| Crystal | Space group | Method | Remark | Cell volume per atom [Å³/atom] |
|---|---|---|---|---|
| MnCo2In | Fm-3m, no. 225 | r²SCAN | doubtful | 13.6 |
| LaSc3O6 | R3 | r²SCAN | - | 12.8 |
| IrCoAl2 | P4/mmm, no. 123 | r²SCAN | - | 12.4 |
| Ti6Ge2Pt | P-62m, no. 189 | HISS | - | 16.1 |